{"formula": "monoclinic CaCuF₆", "sg": "C2/m, No. 12", "xc": "PBEsol+DMFT", "largest lasting moment of a d shell in the paramagnet [μB]": 0.716, "largest instantaneous moment of a d shell [μB]": 1.301, "mass enhancement of the quasiparticles": 2.219}